According to DFT (r2SCAN), Nb2WMn [P4/mmm] has an unscreened plasma frequency of 4.62 eV, a Fermi velocity vF (rms) of 5.23 ×10⁵ m/s, a ρ0λ product of 12.6 ×10⁻¹⁶ Ω m², a ħω_p,min of 3.20 eV, a highest plasma frequency ωp in any direction of 5.19 eV and a resistivity–mean free path product along the best axis of 9.97 ×10⁻¹⁶ Ω m².